First-principles data

Calculations on a neutral Ta-site vacancy (V(Ta)) in WC-type tantalum nitride (36 atoms per supercell) with r2SCAN+SOC yield a mean density of states in a window of roughly ±0.4 eV centred on EF of 0.161 states/eV per atom.
Calculations on the (110) surface of Mo₆C₅ in No. 12 (8.9 Å thick film) with DFT (PBE) yield an E_surf of 1.80 J m-2.
With PBE+D3(BJ), we obtain for ReMo₂TiS₈ in No. 25 a mean density of states in a window of roughly ±0.4 eV centred on EF of 0.444 states/eV per atom.
Calculations on the (010) surface of Ta₃B₄ in No. 71 (6.5 Å thick film) with DFT (PBEsol) yield a workfunction of 4.70 eV.
With DFT (PBE), we obtain for Mg3NP in Pnma a CBM effective mass of 0.28 m0.
With DFT-LDA, we obtain for GeTiO₃ in No. 148 a volume per atom of 13.0 Å3/atom.
With DFT (PBE), we obtain for a neutral In-site vacancy (V(In)) (site 2 of 2) in AlIn₂Sc₄N₇ in No. 160 (relative to the pure elements, supercell of 42 atoms) a defect formation enthalpy ΔHf of 3.93 eV.
Calculations on the (110) surface of hafnium silicate (HfSiO₄) in No. 216 (8.7 Å thick film) with DFT (PBEsol) yield an ionization potential of 5.89 eV.